crystal & symmetry & case & method & remark & result \\
\hline
gas-phase dissociative ionization e⁻ + GaH3(NMe3) → GaH3 + NMe3⁺ + 2 e⁻ & - & - & r2SCAN-D4//ωB97X-D3(BJ) & not checked against measurements & reaction threshold energy from thermochemistry at 0 K 8.58 eV \\
the reaction CCHCHCC* → CHCHC* + C2* on Al/Sc-terminated Al3Sc(111) & - & - & rev-vdW-DF2 & the surface itself rearranges & d_TS(C–C) of the breaking bond 1.93 Å; imaginary frequency of the transition state (magnitude, rigid slab) 246 cm-1; net atomic Bader charges summed over the adsorbate in the transition state -4.91 e; zero-point energy correction to the forward activation energy -0.07 eV \\
interstitial Re in amorphous Ta₃₆Si₁₄N₅₀ & - & relaxed from the largest voids, site-averaged & DFT (r2SCAN) & this method missed its lab check; a learned potential made the glass; the electronic state varies in some hops; the glass settled further at some sites; single hops understate the barrier to diffusion & minimum single-hop barrier 1.70 eV; insertion energy at the transition state of the easiest hop, with respect to bulk Re 2.65 eV \\
C1 V1 & Fm3̄m, No. 225 & one H atom captured by the C monovacancy, H coordinated by 6 V & DFT (r2SCAN) & run without spin, though r2SCAN would give the crystal moments; rough, from a coarse k-mesh & V_rel -0.2 Å³ \\
C₂H₅_ads → C₂H₄_ads + H_ads on silicon-terminated CoSi₂(111) & - & - & rev-vdW-DF2 & not checked against measurements & ΔE_r (each adsorbed species calculated separately) 0.51 eV \\
cubic diamond (C) & - & substitutional Cd, lowest-energy configuration for each charge state & hybrid DFT (HSE06) & - & (+1/0) charge transition level above the VBM at -1.5% hydrostatic volume change 1.613 eV; (+1/0) charge transition level above the VBM at +1.5% hydrostatic volume change 1.587 eV; charge transition level ε(+1/0) relative to the VBM at -2% biaxial strain in the (001) plane, most favorable defect orientation 1.306 eV; charge transition level ε(+1/0) relative to the VBM at +2% biaxial strain in the (001) plane, most favorable defect orientation 1.220 eV; ε(+1/0) − E_VBM for the lowest-energy orientation under [110] uniaxial stress at -1% strain 1.510 eV \\
interstitial H in non-crystalline In-W oxide of metal ratio In:W = 14:1 & - & model 1 (156 atoms/cell), Fermi level at E_C, reservoir ½H₂ & DD-PBE0 & a learned potential made the glass; the activation energy is too high, to judge by measurements & E_f + E_m (lowest formation energy, long-range migration barrier), q = +1 0.25 eV \\
anation of aqueous [SnF₂(H₂O)] by F⁻ to give [SnF₃]⁻ and H₂O & - & - & ωB97M-V/C-PCM//B3LYP-D4 with no outer waters & the same calculation in ωB97M-V/SMD missed its lab check & log10 of the stability constant at 25 °C 18.8 \\